{"compound": "monoclinic Cs2HgF", "space_group": "C2/m, monoclinic", "method": "r2SCAN+rVV10", "ε′(633 nm)": 1.4, "imaginary part of the dielectric constant at a wavelength of 633 nm": 2.1}
{"compound": "orthorhombic LuCu3Al2", "space_group": "Cmmm, orthorhombic", "method": "r2SCAN", "ε′(633 nm)": -2.5, "imaginary part of the dielectric constant at a wavelength of 633 nm": 14}
{"compound": "orthorhombic Ag4Au3Sn", "space_group": "Immm, orthorhombic", "method": "r2SCAN", "ε′(633 nm)": -19, "imaginary part of the dielectric constant at a wavelength of 633 nm": 9.1}
{"compound": "Zr6O", "space_group": "P-31c", "method": "r2SCAN", "ε′(633 nm)": 1.1, "imaginary part of the dielectric constant at a wavelength of 633 nm": 28}
{"compound": "monoclinic Cu7Ag", "space_group": "C2/m, monoclinic", "method": "r2SCAN", "ε′(633 nm)": -10, "imaginary part of the dielectric constant at a wavelength of 633 nm": 7.6}
{"compound": "monoclinic Y4Pt2Ga5", "space_group": "P2/m, monoclinic", "method": "r2SCAN", "ε′(633 nm)": -6.1, "imaginary part of the dielectric constant at a wavelength of 633 nm": 16}
{"compound": "TaW2Mo", "space_group": "F-43m", "method": "r2SCAN", "ε′(633 nm)": -3.6, "imaginary part of the dielectric constant at a wavelength of 633 nm": 21}
{"compound": "Sc4FeCo", "space_group": "P4/mmm", "method": "r2SCAN", "ε′(633 nm)": -3.0, "imaginary part of the dielectric constant at a wavelength of 633 nm": 16}